{"compound": "monoclinic ordered Ge0.5Sn0.5S0.5Se0.5", "space_group": "Cm, No. 8", "method": "PBEsol", "formation energy from the elements [eV atom⁻¹]": -0.36}
{"compound": "YScCS", "space_group": "P-6m2", "method": "MS1", "formation energy from the elements [eV atom⁻¹]": -1.39}
{"compound": "In2Ga2N3As", "space_group": "Pmm2", "method": "LDA", "remark": "doubtful: it includes the strain energy of another functional's geometry", "formation energy from the elements [eV atom⁻¹]": -0.23}
{"compound": "MgAg2SiSe4", "space_group": "I-42m", "method": "r²SCAN+SOC", "formation energy from the elements [eV atom⁻¹]": -0.60}
{"compound": "monoclinic PbSnSr2Si", "space_group": "Pm, No. 6", "method": "BEEF-vdW", "formation energy from the elements [eV atom⁻¹]": -0.36}
{"compound": "monoclinic In2MgCl4", "space_group": "C2/m, No. 12", "method": "LDA", "remark": "doubtful: it includes the strain energy of another functional's geometry", "formation energy from the elements [eV atom⁻¹]": -1.39}
{"compound": "Rh2In3", "space_group": "P-3m1", "method": "HSE06", "formation energy from the elements [eV atom⁻¹]": -0.54}
{"compound": "Ge3As4", "space_group": "P-43m", "method": "r2SCAN", "formation energy from the elements [eV atom⁻¹]": -0.01}